Within r²SCAN on r²SCAN+rVV10 geometries, a C atom (in CH3; bonded to 3 H, and to C of the surface) of reacted InMe3 (split into CH3In (on C and Si), CH3 (on Si) and CH3 (on C)) on 4H-SiC slab with a bare (11-20) face (areal coverage of 0.93 per square nanometer) (remark: other products may be lower) is found to have a Bader atomic charge q(C) in the electronic ground state of -0.07 e, a net Bader charge of the core-ionized carbon atom, core-hole charge included of -1.10 e and an increase in the adsorbate's Bader electron population with the core hole (an overestimate of the charge transfer) of 0.55. Within LAK on r²SCAN geometries, an O atom (bonded to 3 In and 1 Ga; 2.84 Å from the defect) at interstitial H (charge -1; as H on metal; nearest metals Zn at 1.8 Å, In at 1.8 Å, Zn at 3.2 Å, Ga at 3.4 Å and Ga at 3.7 Å) in a-In–Ga–Zn–O with cation ratio In:Ga:Zn = 4:1:1 (remark: such values missed their lab check; a learned potential made the glass; usually not the lowest form at this charge; includes a lasting rearrangement of the glass; the sign means little, as η is near 1) is found to have an oxygen-17 quadrupolar coupling C_Q of -2.69 MHz. Within r²SCAN+rVV10 on rev-vdW-DF2 geometries, an ordered monolayer of the phosphonic acid C18H39O3P (R-PO(OH)2 → RPO3H* + ½ H2, R = octadecyl) on Ti(0001) (clean surface) (molecules packed at 4.49 per nm², 1 to a cell) (remark: not checked against measurements; r2SCAN+rVV10's magnetism here may be an artefact; without spin, though the layer may be magnetic) is found to have a monolayer formation energy per molecule from the uncoated substrate and the vapor (negative values favorable) of -5.65 eV. Within r²SCAN+rVV10, an O atom (in CH3AlClO3; bonded to 2 O) of the adsorbed product of the step O-AlMeCl* + O3 → O-AlCl(CH2-OOOH)* (earlier: AlMe2Cl monomer binds at O-H and loses Me as CH4) on hydroxylated (0001) surface of α-Al2O3 with a bridging OH density of 15.3 nm⁻² (areal coverage of 0.73 per square nanometer) (remark: the product may have lower forms) is found to have a minimum O–O bond length of 1.42 angstrom, a longest O-O bond distance of 1.44 angstrom and a vertical distance above the highest heavy atom of the adsorbate-free surface of 3.4 angstrom. Within HSE06 hybrid DFT, a V_Si-4H complex near the HfO2/Si(001) interface (3.1 Å below the upper HfO2/Si(001) interface (interface 1), in the Si) (remark: one site in one model; includes a wider rearrangement of the stack; the carrier is trapped on other atoms nearby; its depth differs with its charge; not checked against measurements) is found to have an energy required to remove 4 H as free atoms, with the charge staying at +1 of 11.24 eV. Within HISS, an O vacancy with 2 N in place of 2 O beside it near the interface of amorphous HfO2 on monolayer MoS2 (1.1 Å from interface 1 on the amorphous HfO2 side) (remark: one site in one model; one charge is only metastable; involves a charge at which two N have bonded as N2 or its anion; the defect moves or rebonds away from this site; includes a wider rearrangement of the stack; the same calculation in HSE06 missed its lab check) is found to have a defect level (+3/+2) above the valence band edge of monolayer MoS2 of 2.63 eV and a defect level (+2/+1) above the valence band edge of monolayer MoS2 of 2.45 eV. Ag substituting for Si in zinc-blende Si0.5Ge0.5 (an ordered alloy, charge +1, spin 1, about Cs symmetry, nucleus: Si with 4 Ge at 2.40 Å, 5.97 Å from the atom with the most spin, mean of 4 alike) was studied in HSE06 hybrid DFT, where its spin-up minus spin-down electron count in the atom's Voronoi cell equals 0.017 electrons, its N_s↑ − N_s↓ in the atom's PAW sphere equals 0.001 electrons, its atomic p spin population ρ_p (PAW sphere) equals 0.007 electrons and its d contribution to the site's PAW-sphere spin magnetisation equals 0.001 electrons. A surface Hf atom (bonded to 4 O and 2 F, and to N of the adsorbate; 1.1 Å below the adsorbate-free surface's top heavy atom) beside intact adsorbed NF3 on monoclinic HfO2(001) after fluorination, with 7.6 F atoms/nm² in bridge sites (areal coverage of 0.95 per square nanometer) was studied in r²SCAN+rVV10 (remark: one of several forms of this termination; the surface is metastable, as it has a lower form; at best metastable, as a reacted form is lower), where its shortest Hf–O bond equals 1.93 angstrom, its Hf-O bond length (max) equals 2.19 angstrom, its shortest Hf–F bond equals 2.09 angstrom, its Hf-F bond length (max) equals 2.14 angstrom and its distance from surface Hf to the bonded N atom of the adsorbate equals 2.63 angstrom. a Pbcn GeO2 (100) slab model (α-PbO2 prototype, 6 cation layers, no substrate) (indexed with a = 4.3 Å, b = 5.3 Å, c = 4.8 Å, coverage of 1 HF per 25 Å² on each surface) was studied in r²SCAN+rVV10 (remark: not checked against measurements), where its layer-averaged bond length for cation layer 1 (layer 1 outermost, both faces averaged) equals 1.847 angstrom, its layer-averaged bond length for cation layer 2 (layer 1 outermost, both faces averaged) equals 1.885 angstrom and its layer-averaged bond length for cation layer 3 (layer 1 outermost, both faces averaged) equals 1.891 angstrom. Within DD-r²SCAN, Bi on Si's site next to Pt on Si's site in diamond cubic Si [Fd-3m] (in its lowest form at each charge) (remark: the spin is unsure) is found to have a (+1/0) donor level above the valence band of 0.50 eV, a pressure dependence of the (+1/0) level above E_V, d(E_T − E_V)/dP of 0 meV/GPa and a pressure dependence of the (+1/0) level depth below E_C, d(E_C − E_T)/dP of -17 meV/GPa. Within r2SCAN meta-GGA, an O atom (bonded to 3 Ga; 2.65 Å from the defect) at an O vacancy with one H 2.3 Å away (charge -1; as H on metal; the missing O was bonded to 3 Ga; the metals nearest to the vacant site are Ga at 1.0 Å, Ga at 1.7 Å, Ga at 3.0 Å, Ga at 3.5 Å and Ga at 3.6 Å) in am-Ga2O3 (remark: not checked against measurements; a learned potential made the glass; metals trap two of the electrons; includes a lasting rearrangement of the glass; without the cell's charged background, about 0.2 eV higher per unit of positive charge; with the core hole its sign may differ) is found to have an O 1s binding energy shift in the initial-state approximation, relative to the O mean in the pristine film of 0.77 eV and a defect-induced initial-state shift in the O 1s binding energy of the same atom of -0.20 eV. Interstitial B in InAlP2 [P-4m2] was studied in r²SCAN with HSE06 band edges (remark: a lower state may be missing; such peaks were too low in GaN), where its emission peak energy for radiative hole capture in charge state 0 equals 1.12 eV.